Relaxed structures from a DFT study of Sn on W's site beside an adatom of H in free-standing monolayer 2H-WSe2

They can include metastable forms and reference structures, such as a clean host or a free molecule. Learned potentials proposed many of the starting structures, and made any amorphous part.

A slab (HSe72SnW35, charge +1, net moment 2 μB), relaxed in r2SCAN+rVV10:
109
Lattice="19.7951 0 0 -9.8975 17.143 0 0 0 19" pbc="T T F"
Se 0.089 2.239 7.561
Se 8.002 15.946 7.561
Se 16.449 1.932 7.679
Se -1.667 4.86 7.718
Se 1.704 4.88 7.745
Se 6.523 13.227 7.745
Se 4.855 16.158 7.717
Se 6.608 1.897 7.83
Se 9.886 1.905 7.792
Se 13.163 1.907 7.751
Se 4.971 4.758 7.817
Se 8.251 4.76 7.81
Se 11.537 4.769 7.781
Se 14.828 4.791 7.751
Se 3.319 7.642 7.802
Se 6.608 7.614 7.808
Se 9.901 7.618 7.81
Se 13.191 7.63 7.792
Se -3.307 7.654 7.775
Se 0.004 7.662 7.782
Se 4.939 10.448 7.802
Se -4.945 10.481 7.818
Se -1.653 10.492 7.8
Se 1.644 10.48 7.794
Se 8.263 10.46 7.816
Se 11.559 10.473 7.83
Se -3.303 13.336 7.85
Se -0.015 13.329 7.8
Se 3.264 13.309 7.782
Se -1.651 16.186 7.818
Se 1.616 16.181 7.774
Se 3.331 1.863 7.865
Se -6.562 13.325 7.853
Se 9.95 13.327 7.865
Se -4.923 16.165 7.853
Se -8.239 16.186 8.136
Sn 19.312 0.279 9.102
W 16.386 0.007 9.338
W 18.084 2.949 9.338
W 11.544 2.86 9.442
W 14.833 2.865 9.391
W 1.718 3.02 9.419
W -3.305 5.74 9.421
W 0.008 5.743 9.425
W 13.193 5.716 9.442
W 8.141 14.146 9.418
W 4.928 14.265 9.425
W 3.274 17.136 9.42
W 9.906 0.003 9.464
W 4.973 2.866 9.5
W 8.261 2.856 9.479
W 3.318 5.745 9.47
W 6.61 5.72 9.481
W 9.906 5.71 9.468
W -1.654 8.583 9.455
W 1.655 8.585 9.463
W 4.959 8.566 9.477
W 8.249 8.56 9.481
W 11.555 8.562 9.479
W 14.848 8.563 9.464
W -6.578 11.411 9.507
W -3.288 11.415 9.49
W 0.002 11.428 9.47
W 3.29 11.418 9.463
W 6.581 11.397 9.47
W 9.903 11.404 9.499
W -4.931 14.276 9.547
W -1.632 14.284 9.49
W 1.637 14.284 9.454
W -3.273 17.135 9.507
W -8.146 14.149 9.608
W -6.428 17.124 9.608
Se 16.498 1.903 11.021
Se 0.048 2.027 11.016
Se 8.164 16.087 11.015
Se 9.922 1.908 11.131
Se 13.211 1.907 11.083
Se 14.852 4.749 11.083
Se -1.66 4.771 11.073
Se 1.654 4.842 11.134
Se 8.265 4.764 11.142
Se 11.562 4.754 11.12
Se -3.295 7.608 11.118
Se -0.006 7.626 11.113
Se 3.303 7.638 11.141
Se 9.905 7.605 11.142
Se 13.206 7.597 11.132
Se -1.634 10.464 11.143
Se 1.649 10.477 11.138
Se 4.935 10.464 11.141
Se 0.019 13.327 11.143
Se 3.29 13.335 11.112
Se 6.531 13.29 11.134
Se 1.662 16.193 11.118
Se 4.935 16.196 11.072
Se 6.628 1.917 11.163
Se 3.289 1.959 11.156
Se 4.963 4.781 11.151
Se 6.605 7.616 11.152
Se -4.925 10.435 11.155
Se 11.551 10.446 11.163
Se 8.238 10.455 11.151
Se -3.252 13.307 11.171
Se 9.845 13.317 11.156
Se -1.601 16.191 11.154
H -9.19 16.734 11.223
Se -6.508 13.225 11.255
Se -4.809 16.168 11.255
Se -7.918 16 11.439

A slab (HSe72SnW35, charge +1, net moment 2 μB), relaxed in HSE06:
109
Lattice="19.7233 0 0 -9.8616 17.0809 0 0 0 19" pbc="T T F"
Se -0.081 2.225 7.096
Se -7.976 15.898 7.096
Se 3.335 1.925 7.207
Se 1.663 4.839 7.241
Se -4.838 16.101 7.24
Se 6.607 1.899 7.274
Se 9.871 1.897 7.309
Se 13.135 1.89 7.339
Se 8.227 4.749 7.3
Se 11.501 4.743 7.323
Se 14.77 4.748 7.325
Se 4.948 4.772 7.274
Se -1.693 4.866 7.258
Se -3.303 7.617 7.314
Se 0 7.634 7.299
Se 3.296 7.624 7.294
Se 6.579 7.599 7.309
Se 9.858 7.588 7.323
Se 13.141 7.587 7.319
Se -4.917 10.412 7.314
Se -1.634 10.443 7.309
Se 4.927 10.439 7.332
Se 8.205 10.43 7.339
Se 11.497 10.417 7.325
Se 1.649 10.454 7.316
Se -6.494 13.182 7.258
Se -3.25 13.263 7.299
Se 0.016 13.281 7.316
Se 6.537 13.266 7.349
Se -1.611 16.122 7.294
Se 1.643 16.127 7.332
Se 4.896 16.108 7.349
Se 16.403 1.872 7.369
Se 3.29 13.286 7.357
Se 9.823 13.269 7.368
Se 8.206 16.124 7.616
Sn 0.468 0.271 8.657
W 3.4 0.009 8.863
W 1.707 2.939 8.863
W 4.945 2.855 8.912
W -1.708 3.014 8.93
W -0.007 5.725 8.94
W 3.294 5.72 8.939
W -8.105 14.094 8.93
W -4.907 14.212 8.94
W -3.261 17.072 8.939
W 9.855 0.003 8.978
W 8.222 2.849 8.958
W 11.492 2.846 8.989
W 14.762 2.862 9.002
W -3.304 5.728 8.978
W 6.578 5.695 8.958
W 9.855 5.689 8.979
W 13.138 5.7 8.988
W 4.931 8.533 8.978
W 8.211 8.529 8.989
W 11.506 8.528 8.988
W 14.785 8.536 8.985
W -1.646 8.555 8.974
W 1.65 8.553 8.969
W -6.553 11.356 8.978
W -3.276 11.377 8.974
W 0.001 11.388 8.982
W 3.28 11.376 9
W 6.555 11.369 9.014
W 9.86 11.353 9.002
W -1.629 14.233 8.969
W 1.63 14.233 9
W 4.918 14.226 9.043
W 3.262 17.072 9.014
W 8.116 14.091 9.09
W 6.4 17.063 9.09
Se 3.287 1.897 10.541
Se -0.051 2.021 10.533
Se -8.138 16.026 10.532
Se 6.563 1.899 10.598
Se 9.841 1.901 10.641
Se 16.44 1.958 10.647
Se 4.926 4.734 10.598
Se 8.206 4.737 10.63
Se 11.491 4.747 10.648
Se -1.649 4.827 10.642
Se 1.654 4.757 10.588
Se -3.29 7.612 10.647
Se 0.007 7.601 10.623
Se 3.285 7.583 10.63
Se 6.567 7.571 10.641
Se 9.857 7.578 10.648
Se -4.915 10.426 10.647
Se -1.641 10.44 10.646
Se -6.506 13.239 10.643
Se -3.275 13.285 10.623
Se 9.915 13.257 10.647
Se -4.915 16.134 10.589
Se -1.651 16.133 10.63
Se 13.121 1.91 10.666
Se 14.779 4.767 10.654
Se 13.144 7.589 10.656
Se 1.633 10.429 10.651
Se 4.91 10.401 10.662
Se 8.215 10.407 10.666
Se 11.518 10.415 10.654
Se 6.497 13.193 10.746
Se -0.013 13.28 10.651
Se 3.25 13.263 10.673
Se 1.602 16.132 10.662
Se 4.814 16.11 10.746
Se 8.104 16.066 10.748
H 7.309 15.606 11.904

A slab (HSe72SnW35, charge +1), relaxed in HSE06:
109
Lattice="19.7233 0 0 -9.8616 17.0809 0 0 0 19" pbc="T T F"
Se -0.103 2.263 7.085
Se -7.959 15.863 7.088
Se 3.342 1.929 7.202
Se 6.61 1.895 7.293
Se 9.87 1.896 7.335
Se 8.227 4.749 7.326
Se 4.947 4.776 7.293
Se -1.703 4.886 7.277
Se 1.661 4.853 7.253
Se -3.302 7.624 7.342
Se -0.001 7.644 7.323
Se 3.296 7.629 7.319
Se 6.578 7.598 7.334
Se -4.91 10.409 7.342
Se -1.629 10.447 7.337
Se 1.651 10.456 7.344
Se -6.483 13.164 7.277
Se -3.243 13.258 7.323
Se 0.019 13.282 7.344
Se -4.829 16.092 7.252
Se -1.606 16.12 7.319
Se 13.135 1.891 7.371
Se 16.393 1.861 7.4
Se 11.5 4.741 7.353
Se 14.769 4.752 7.354
Se 9.857 7.587 7.353
Se 13.142 7.587 7.351
Se 4.929 10.441 7.362
Se 8.205 10.428 7.37
Se 11.501 10.413 7.354
Se 3.292 13.287 7.391
Se 6.53 13.271 7.366
Se 9.808 13.263 7.399
Se 1.646 16.129 7.363
Se 4.897 16.099 7.366
Se 8.196 16.118 7.627
Sn 0.457 0.269 8.571
W 3.394 0.01 8.854
W 1.706 2.934 8.854
W 4.94 2.852 8.923
W -1.709 3.027 8.943
W -8.098 14.087 8.942
W 9.855 0.005 9.006
W 8.219 2.847 8.983
W 11.488 2.843 9.018
W 14.766 2.865 9.028
W -3.304 5.736 9.005
W -0.013 5.731 8.957
W 3.29 5.722 8.959
W 6.575 5.693 8.983
W 9.853 5.688 9.008
W 13.137 5.699 9.018
W 4.932 8.531 9.005
W 8.207 8.525 9.017
W 11.504 8.526 9.018
W 14.787 8.538 9.016
W -1.645 8.561 9.003
W 1.651 8.556 8.996
W -6.545 11.351 9.005
W -3.27 11.375 9.003
W 0.006 11.39 9.012
W 3.28 11.373 9.03
W 6.555 11.38 9.043
W 9.864 11.353 9.028
W -4.905 14.204 8.957
W -1.627 14.232 8.996
W 1.628 14.234 9.03
W -3.262 17.069 8.959
W 3.273 17.067 9.043
W 8.095 14.081 9.116
W 4.928 14.232 9.074
W 6.381 17.047 9.117
Se 3.275 1.891 10.539
Se -0.068 1.986 10.492
Se -8.181 16.031 10.489
Se 6.553 1.896 10.616
Se 1.646 4.743 10.596
Se 4.919 4.727 10.616
Se 0.008 7.6 10.648
Se -3.276 13.287 10.648
Se -4.932 16.135 10.596
Se 9.835 1.901 10.67
Se 13.123 1.911 10.691
Se 16.442 1.949 10.664
Se 8.201 4.734 10.656
Se 11.489 4.745 10.677
Se -1.65 4.832 10.663
Se 14.781 4.77 10.682
Se -3.287 7.616 10.677
Se 3.283 7.58 10.655
Se 6.564 7.566 10.67
Se 9.854 7.576 10.677
Se 13.145 7.588 10.685
Se -4.91 10.427 10.677
Se -1.636 10.443 10.677
Se 1.634 10.428 10.682
Se 4.913 10.401 10.689
Se 8.216 10.408 10.69
Se 11.522 10.415 10.681
Se -6.503 13.237 10.662
Se -0.013 13.282 10.682
Se 3.253 13.264 10.7
Se 9.91 13.261 10.665
Se -1.656 16.134 10.655
Se 1.603 16.135 10.689
Se 6.495 13.198 10.786
Se 4.817 16.105 10.787
Se 8.114 16.069 10.76
H 7.315 15.607 11.915

A slab (HSe72SnW35, charge +1, net moment 2 μB), relaxed in HSE06:
109
Lattice="19.7233 0 0 -9.8616 17.0809 0 0 0 19" pbc="T T F"
Se 0.085 2.241 7.566
Se 7.967 15.888 7.569
Se 16.383 1.928 7.684
Se -1.664 4.845 7.724
Se 4.834 16.099 7.724
Se 6.582 1.89 7.837
Se 9.847 1.898 7.799
Se 13.11 1.9 7.757
Se 4.95 4.743 7.824
Se 8.218 4.743 7.818
Se 11.492 4.752 7.789
Se 14.771 4.776 7.757
Se 1.696 4.866 7.751
Se -3.297 7.628 7.782
Se 0.001 7.636 7.789
Se 3.304 7.616 7.809
Se 6.581 7.587 7.817
Se 9.862 7.591 7.818
Se 13.141 7.604 7.799
Se -4.928 10.443 7.825
Se 1.635 10.443 7.802
Se 4.918 10.411 7.809
Se 8.229 10.421 7.824
Se 11.515 10.435 7.837
Se -1.649 10.456 7.808
Se 6.496 13.179 7.751
Se -0.018 13.281 7.808
Se 3.25 13.262 7.789
Se -1.647 16.127 7.825
Se 1.608 16.122 7.782
Se 3.319 1.859 7.874
Se -6.54 13.276 7.86
Se -3.294 13.289 7.858
Se 9.911 13.276 7.874
Se -4.906 16.107 7.86
Se -8.206 16.124 8.136
Sn 19.25 0.276 9.097
W 16.324 0.011 9.339
W 18.014 2.939 9.339
W 11.499 2.85 9.446
W 14.775 2.857 9.393
W 1.706 3.012 9.421
W -3.296 5.721 9.424
W 0.006 5.724 9.428
W 13.143 5.697 9.446
W 8.107 14.096 9.421
W 4.907 14.213 9.428
W 3.26 17.074 9.423
W 9.867 0.004 9.468
W 8.228 2.846 9.483
W 4.956 2.858 9.503
W 3.303 5.728 9.474
W 6.583 5.7 9.485
W 9.866 5.69 9.472
W 4.938 8.536 9.482
W 8.217 8.529 9.485
W 11.51 8.531 9.483
W 14.792 8.533 9.468
W -1.65 8.553 9.458
W 1.646 8.555 9.467
W -6.555 11.368 9.511
W -3.279 11.375 9.494
W -0.001 11.388 9.474
W 3.276 11.378 9.467
W 6.553 11.357 9.474
W 9.864 11.359 9.504
W -1.629 14.233 9.494
W 1.629 14.233 9.458
W -3.261 17.073 9.511
W -8.118 14.096 9.612
W -4.915 14.225 9.552
W -6.406 17.062 9.612
Se 16.435 1.899 11.018
Se 0.041 2.021 11.012
Se 8.135 16.035 11.01
Se 9.884 1.902 11.131
Se 13.161 1.9 11.082
Se 8.232 4.747 11.143
Se 11.517 4.737 11.12
Se 14.796 4.733 11.082
Se -1.657 4.753 11.071
Se 1.644 4.826 11.134
Se -3.285 7.581 11.118
Se -0.009 7.599 11.113
Se 3.288 7.612 11.142
Se 9.866 7.578 11.143
Se 13.156 7.57 11.132
Se -1.631 10.427 11.144
Se 1.641 10.44 11.138
Se 4.913 10.428 11.142
Se 6.504 13.244 11.134
Se 0.017 13.28 11.144
Se 3.276 13.288 11.113
Se 1.654 16.135 11.118
Se 4.917 16.139 11.071
Se 6.602 1.911 11.163
Se 3.274 1.958 11.154
Se 4.942 4.767 11.151
Se 6.578 7.589 11.152
Se -4.908 10.397 11.156
Se 8.204 10.417 11.152
Se 11.508 10.407 11.163
Se -3.243 13.259 11.172
Se 9.803 13.265 11.154
Se -1.597 16.133 11.155
H -9.157 16.674 11.239
Se -6.487 13.175 11.256
Se -4.792 16.11 11.256
Se -7.884 15.938 11.434

A slab (HSe72SnW35, charge +1), relaxed in HSE06:
109
Lattice="19.7233 0 0 -9.8616 17.0809 0 0 0 19" pbc="T T F"
Se -0.085 2.23 7.094
Se -7.972 15.891 7.093
Se 3.335 1.925 7.206
Se 1.662 4.841 7.242
Se -4.837 16.099 7.241
Se 6.607 1.898 7.275
Se 9.871 1.897 7.312
Se 13.135 1.891 7.344
Se 8.226 4.749 7.303
Se 11.5 4.742 7.327
Se 14.77 4.749 7.329
Se 4.947 4.772 7.275
Se -1.695 4.869 7.261
Se -3.303 7.618 7.318
Se 0 7.636 7.302
Se 3.295 7.625 7.297
Se 6.578 7.599 7.311
Se 9.857 7.588 7.326
Se 13.141 7.587 7.323
Se -4.915 10.411 7.317
Se -1.633 10.444 7.312
Se 4.927 10.439 7.335
Se 8.205 10.43 7.343
Se 11.498 10.416 7.328
Se 1.649 10.454 7.319
Se -6.492 13.177 7.26
Se -3.248 13.262 7.301
Se 0.017 13.281 7.319
Se -1.61 16.122 7.297
Se 1.643 16.128 7.336
Se 16.4 1.871 7.375
Se 3.291 13.287 7.362
Se 6.537 13.268 7.352
Se 9.821 13.267 7.374
Se 4.898 16.108 7.352
Se 8.207 16.126 7.618
Sn 0.466 0.268 8.643
W 3.397 0.008 8.86
W 1.706 2.937 8.861
W 4.944 2.854 8.913
W -1.707 3.016 8.932
W -0.009 5.726 8.942
W 3.293 5.72 8.941
W -8.103 14.094 8.93
W -4.906 14.21 8.941
W -3.261 17.072 8.941
W 9.855 0.003 8.981
W 8.221 2.848 8.961
W 11.491 2.845 8.993
W 14.761 2.864 9.006
W -3.305 5.73 8.982
W 6.577 5.695 8.961
W 9.854 5.689 8.982
W 13.137 5.7 8.992
W 4.931 8.533 8.981
W 8.21 8.529 8.992
W 11.505 8.527 8.991
W 14.785 8.536 8.989
W -1.646 8.556 8.978
W 1.65 8.554 8.972
W -6.552 11.353 8.981
W -3.275 11.377 8.978
W 0.002 11.388 8.986
W 3.281 11.375 9.003
W 6.555 11.371 9.018
W 9.861 11.352 9.005
W -1.628 14.232 8.972
W 1.63 14.234 9.003
W 4.921 14.228 9.048
W 3.263 17.072 9.019
W 8.113 14.089 9.096
W 6.396 17.062 9.097
Se 3.285 1.896 10.54
Se -0.054 2.014 10.526
Se -8.143 16.026 10.526
Se 6.561 1.898 10.6
Se 9.839 1.901 10.645
Se 4.925 4.732 10.6
Se 8.205 4.737 10.633
Se -1.649 4.829 10.645
Se 1.652 4.755 10.589
Se 0.007 7.601 10.626
Se 3.284 7.583 10.633
Se 6.566 7.57 10.644
Se -1.64 10.44 10.649
Se -6.504 13.238 10.644
Se -3.275 13.285 10.626
Se 9.916 13.257 10.649
Se -4.917 16.133 10.588
Se -1.653 16.133 10.633
Se 13.12 1.91 10.669
Se 16.439 1.959 10.65
Se 11.49 4.747 10.652
Se 14.778 4.768 10.658
Se -3.289 7.613 10.651
Se 9.856 7.577 10.651
Se 13.144 7.589 10.659
Se -4.913 10.426 10.651
Se 1.633 10.429 10.655
Se 4.911 10.401 10.665
Se 8.215 10.407 10.668
Se 11.519 10.414 10.657
Se -0.013 13.28 10.655
Se 3.251 13.264 10.676
Se 1.601 16.132 10.666
Se 6.497 13.194 10.753
Se 4.813 16.11 10.753
Se 8.108 16.068 10.753
H 7.309 15.607 11.907

A slab (HSe72SnW35, net moment 1 μB), relaxed in HSE06:
109
Lattice="19.7233 0 0 -9.8616 17.0809 0 0 0 19" pbc="T T F"
Se -0.077 2.252 7.113
Se -8.007 15.895 7.12
Se 3.327 1.919 7.228
Se 6.602 1.896 7.292
Se 9.872 1.894 7.326
Se 8.226 4.745 7.318
Se 11.504 4.738 7.341
Se 14.776 4.746 7.343
Se 4.944 4.771 7.289
Se -1.693 4.882 7.275
Se 1.663 4.854 7.256
Se -3.303 7.624 7.332
Se -0.001 7.644 7.314
Se 3.295 7.63 7.31
Se 6.577 7.595 7.326
Se 9.859 7.582 7.337
Se 13.145 7.584 7.339
Se -4.915 10.415 7.328
Se -1.635 10.449 7.327
Se 4.923 10.439 7.34
Se 11.505 10.409 7.345
Se 1.647 10.458 7.333
Se -6.512 13.186 7.287
Se -3.258 13.264 7.319
Se 0.015 13.284 7.332
Se -4.85 16.097 7.254
Se -1.615 16.121 7.313
Se 1.647 16.127 7.35
Se 13.143 1.888 7.357
Se 16.416 1.867 7.39
Se 8.2 10.419 7.355
Se 9.819 13.227 7.361
Se 3.294 13.286 7.371
Se 6.549 13.266 7.37
Se 4.907 16.105 7.359
Se 8.238 16.122 7.631
Sn 0.454 0.282 8.672
W 4.938 2.855 8.927
W -1.699 3.032 8.945
W 1.704 2.957 8.879
W 11.562 14.079 8.944
W -6.47 17.078 8.879
W 9.856 0.001 8.994
W 8.221 2.844 8.974
W 11.495 2.841 9.005
W 14.771 2.859 9.018
W -3.304 5.737 8.995
W -0.007 5.739 8.956
W 3.294 5.728 8.955
W 6.574 5.69 8.974
W 9.856 5.686 8.995
W 13.143 5.695 9.005
W 4.928 8.538 8.992
W 8.213 8.519 9.003
W 11.504 8.517 9.004
W 14.787 8.542 9.003
W -1.646 8.561 8.992
W 1.649 8.559 8.985
W 9.859 11.347 9.013
W -6.541 11.351 8.995
W -3.279 11.376 8.992
W 0.001 11.393 8.999
W 3.282 11.375 9.013
W 6.543 11.361 9.024
W -4.913 14.218 8.956
W -1.631 14.231 8.986
W 1.633 14.231 9.014
W -3.271 17.068 8.955
W 3.272 17.069 9.028
W 8.17 14.079 9.092
W 4.92 14.228 9.054
W 6.416 17.047 9.099
Se -0.047 2.052 10.547
Se -8.18 16.036 10.534
Se 3.28 1.892 10.551
Se 6.557 1.896 10.611
Se 4.923 4.733 10.613
Se 8.205 4.734 10.644
Se 1.655 4.772 10.605
Se 0.007 7.611 10.641
Se 3.285 7.59 10.645
Se -6.526 13.247 10.647
Se -3.283 13.287 10.638
Se -4.927 16.132 10.608
Se -1.656 16.133 10.644
Se 9.842 1.898 10.656
Se 13.129 1.906 10.679
Se 16.454 1.948 10.654
Se 11.494 4.742 10.662
Se -1.649 4.841 10.659
Se 14.784 4.764 10.67
Se -3.289 7.618 10.664
Se 6.565 7.569 10.653
Se 9.856 7.573 10.665
Se 13.146 7.586 10.67
Se -4.914 10.429 10.669
Se -1.64 10.446 10.662
Se 1.633 10.435 10.666
Se 4.909 10.404 10.678
Se 8.209 10.401 10.674
Se 11.521 10.408 10.664
Se 6.517 13.199 10.739
Se 9.915 13.221 10.673
Se -0.012 13.283 10.668
Se 3.258 13.263 10.685
Se 1.608 16.131 10.674
Se 8.141 16.051 10.746
Se 4.829 16.105 10.759
H 7.321 15.584 11.887

A slab (HSe72SnW35, net moment 1 μB), relaxed in HSE06:
109
Lattice="19.7233 0 0 -9.8616 17.0809 0 0 0 19" pbc="T T F"
Se 0.084 2.264 7.585
Se 7.998 15.884 7.592
Se 16.394 1.919 7.704
Se -1.663 4.857 7.736
Se 4.846 16.095 7.736
Se 6.575 1.888 7.85
Se 9.847 1.894 7.812
Se 13.117 1.895 7.773
Se 4.946 4.742 7.836
Se 8.216 4.739 7.831
Se 11.494 4.747 7.803
Se 14.776 4.773 7.769
Se 1.697 4.882 7.764
Se -3.296 7.632 7.793
Se 0.002 7.645 7.8
Se 3.304 7.624 7.821
Se 6.578 7.584 7.831
Se 9.862 7.585 7.827
Se 13.143 7.599 7.812
Se -4.925 10.443 7.83
Se 1.635 10.448 7.815
Se 4.915 10.413 7.818
Se 8.22 10.413 7.838
Se 11.52 10.424 7.85
Se -1.648 10.459 7.82
Se 6.512 13.182 7.777
Se -0.017 13.284 7.82
Se 3.257 13.262 7.805
Se -1.65 16.125 7.839
Se 1.613 16.12 7.798
Se 3.308 1.856 7.889
Se 9.914 13.237 7.865
Se -6.552 13.276 7.875
Se -3.298 13.288 7.867
Se -4.915 16.104 7.864
Se -8.233 16.12 8.139
Sn 19.268 0.283 9.113
W 14.783 2.855 9.406
W -1.704 2.956 9.354
W 1.7 3.03 9.434
W -3.296 5.727 9.435
W 0.007 5.739 9.44
W 8.158 14.083 9.435
W 4.912 14.217 9.442
W 3.27 17.069 9.437
W 6.472 17.079 9.354
W 9.867 0.001 9.48
W 8.226 2.841 9.494
W 11.501 2.845 9.458
W 4.947 2.856 9.514
W 3.304 5.738 9.486
W 6.579 5.694 9.496
W 9.866 5.687 9.483
W 13.147 5.691 9.457
W -4.929 8.538 9.478
W 4.935 8.542 9.494
W 8.219 8.519 9.495
W 11.509 8.52 9.493
W -1.65 8.558 9.47
W 1.645 8.561 9.479
W -6.543 11.362 9.518
W -3.282 11.373 9.503
W -0.001 11.392 9.486
W 3.278 11.376 9.48
W 6.54 11.35 9.487
W 9.863 11.352 9.511
W -1.632 14.23 9.505
W 1.631 14.231 9.472
W -3.27 17.069 9.521
W 11.555 14.089 9.607
W -4.919 14.226 9.557
W -6.421 17.047 9.614
Se 16.444 1.893 11.026
Se 0.04 2.058 11.026
Se 8.178 16.041 11.011
Se 9.883 1.898 11.142
Se 13.167 1.897 11.092
Se 11.519 4.733 11.129
Se 14.8 4.731 11.093
Se -1.657 4.768 11.084
Se 1.646 4.842 11.146
Se -3.286 7.587 11.129
Se -0.009 7.609 11.127
Se 13.158 7.567 11.139
Se 1.639 10.445 11.15
Se 6.522 13.248 11.136
Se 3.283 13.289 11.125
Se 1.657 16.133 11.128
Se 4.929 16.135 11.088
Se 3.262 1.948 11.157
Se 6.595 1.906 11.171
Se 8.23 4.742 11.152
Se 4.937 4.764 11.162
Se 3.287 7.619 11.154
Se 6.576 7.586 11.16
Se 9.867 7.573 11.154
Se -4.908 10.4 11.168
Se -1.632 10.431 11.153
Se 4.911 10.429 11.159
Se 8.2 10.409 11.157
Se 11.513 10.401 11.166
Se -6.506 13.184 11.246
Se 9.805 13.227 11.173
Se -3.252 13.26 11.179
Se 0.015 13.282 11.156
Se -1.603 16.131 11.164
H -9.171 16.728 11.226
Se -4.808 16.106 11.263
Se -7.93 15.933 11.415

A slab (HSe72SnW35, charge -1), relaxed in r2SCAN+rVV10:
109
Lattice="19.7951 0 0 -9.8975 17.143 0 0 0 19" pbc="T T F"
Se -0.093 2.224 7.127
Se -8.017 15.949 7.128
Se 3.318 1.914 7.244
Se 6.619 1.898 7.294
Se 9.903 1.899 7.328
Se 4.954 4.781 7.294
Se 8.25 4.762 7.321
Se 11.541 4.758 7.34
Se 14.827 4.77 7.347
Se -1.702 4.876 7.289
Se 1.66 4.863 7.254
Se -3.312 7.648 7.331
Se 6.598 7.624 7.328
Se 9.892 7.614 7.34
Se 13.191 7.615 7.344
Se -0.004 7.663 7.32
Se 3.304 7.653 7.314
Se -4.93 10.449 7.331
Se -1.638 10.482 7.33
Se 1.655 10.493 7.333
Se 4.943 10.481 7.344
Se 11.545 10.454 7.347
Se -6.525 13.229 7.289
Se -3.262 13.306 7.32
Se 0.018 13.328 7.333
Se -4.855 16.147 7.254
Se -1.617 16.176 7.314
Se 1.652 16.181 7.343
Se 13.181 1.895 7.357
Se 16.442 1.888 7.365
Se 8.233 10.465 7.358
Se 3.307 13.337 7.37
Se 6.578 13.327 7.368
Se 9.857 13.293 7.365
Se 4.934 16.174 7.368
Se 8.285 16.211 7.638
Sn 0.474 0.272 8.703
W 4.95 2.856 8.934
W 1.687 2.974 8.891
W -6.477 17.114 8.891
W 8.244 2.852 8.978
W 11.53 2.856 9.007
W 14.823 2.867 9.018
W 18.044 3 8.952
W 3.296 5.741 8.961
W 6.593 5.711 8.978
W 9.889 5.708 8.999
W 13.182 5.717 9.009
W -3.313 5.764 9.001
W -0.004 5.75 8.963
W -4.949 8.57 9.009
W -1.655 8.588 8.998
W 1.653 8.588 8.99
W 4.945 8.57 8.997
W 8.239 8.555 9.007
W 11.543 8.555 9.009
W -6.561 11.39 9.001
W -3.286 11.414 8.998
W 0.005 11.43 9.003
W 3.293 11.419 9.017
W 6.57 11.414 9.027
W 9.896 11.401 9.018
W 11.62 14.124 8.952
W -4.919 14.262 8.963
W -1.632 14.278 8.99
W 1.639 14.283 9.017
W -3.276 17.125 8.961
W -0.002 17.138 8.997
W 3.274 17.124 9.027
W 16.359 0.019 9.092
W 8.198 14.155 9.093
W 4.94 14.28 9.054
Se 3.278 1.891 10.555
Se 6.577 1.899 10.619
Se -0.06 2.028 10.558
Se 4.934 4.744 10.619
Se 1.652 4.785 10.623
Se 8.23 4.75 10.649
Se 0.004 7.631 10.648
Se -3.285 13.329 10.648
Se -8.169 16.075 10.558
Se -4.926 16.179 10.623
Se 9.875 1.903 10.66
Se 13.169 1.91 10.68
Se 16.482 1.967 10.678
Se -1.658 4.835 10.658
Se 11.531 4.76 10.67
Se 14.833 4.784 10.672
Se -3.3 7.642 10.677
Se 3.295 7.614 10.651
Se 6.586 7.598 10.66
Se 9.889 7.604 10.67
Se 13.192 7.615 10.675
Se 4.93 10.448 10.682
Se 8.24 10.448 10.68
Se -4.928 10.462 10.677
Se -1.642 10.479 10.67
Se 1.643 10.471 10.674
Se 11.561 10.452 10.672
Se -6.538 13.288 10.659
Se -0.007 13.328 10.674
Se 3.274 13.317 10.69
Se 6.545 13.262 10.744
Se 9.945 13.288 10.678
Se -1.655 16.187 10.651
Se 1.617 16.187 10.682
Se 4.862 16.178 10.744
Se 8.175 16.147 10.753
H 7.332 15.661 11.873
